At the harmonic transition-state theory on rev-vdW-DF2 level, dissociation of adsorbed SiH3 into SiH2* and H* on Si-terminated TaSi2(10-12) (remark: this method missed its lab check on barriers) shows a log10(k1/s⁻¹), forward step, T = 200 °C of 11.9, a log10(k1/s⁻¹), forward step, T = 300 °C of 12.1, a log10(k1/s⁻¹), forward step, T = 400 °C of 12.2 and a log₁₀(k_−1/s⁻¹), reverse step, per site with θ = 1 for each reacting adsorbate, T = 300 °C of 9.0. According to PBEsol, gold (Au) (Fm-3m) (shear plane (111), shear direction [-1-12], remaining stresses zero) (remark: past the first instability in r2SCAN) has a Cauchy shear stress τ under 10.5% shear deformation of 2.18 GPa, a Cauchy shear stress τ under 14% shear deformation of 2.56 GPa, a Cauchy shear stress τ under 17.5% shear deformation of 2.72 GPa, a Cauchy shear stress τ under 21% shear deformation of 2.64 GPa and a Cauchy shear stress τ under 24.5% shear deformation of 2.45 GPa.